DFT results

Within RPBE, θ-CuAl$_2$ with Cl substituted on Cu sites at the (101)[010] symmetric tilt grain boundary (one solute atom per 0.92 nm²) (remark: not checked against measurements; a lower structure of the clean boundary exists; may depend strongly on the coverage; the solute relaxes over 1 Å off that site) is found to have a segregation energy from its most stable form, off the lattice sites beside an empty Cu site, in bulk CuAl2 (negative if bound) (most stable site) of -1.05 eV.